{"compound": "hexagonal Eu(SH)Br", "space_group": "P6_3mc", "method": "r2SCAN+rVV10", "centre of gravity of the occupied S 3p states with respect to the top of the valence band [eV]": -4.53, "Br 4p electron count per atom (filled states)": 5.4, "centre of gravity of the occupied Br 4p states with respect to the top of the valence band [eV]": -4.70}
{"compound": "rhombohedral potassium samarium sulfide (KSmS2)", "space_group": "R-3m", "method": "HSE06", "remark": "4f levels left out", "calculated band gap [eV]": 3.1}